PBEsol ΔSCF on r²SCAN+rVV10 geometries run on pristine copper (111) substrate, surface Cu atom (bonded to 9 Cu, and to Si of the adsorbate; level with the adsorbate-free surface's top heavy atom; Cu-Cu 2.47 to 2.55 Å, Cu-adsorbate Si 2.74 Å) beside the adsorbed product of the step SiMe3* → SiMe2* + Me* (earlier: SiMe3(NMe2) dissociates at its bond to NMe2), surface concentration Γ = 1.14 nm⁻² (remark: its lab check passed, but had no case like this; the product may have lower forms) finished: Cu 2p3/2 binding energy (referenced to the Fermi level, calibrated to one measured line) = 932.63 eV, Cu 2p3/2 core-level shift with respect to the substrate line = -0.19 eV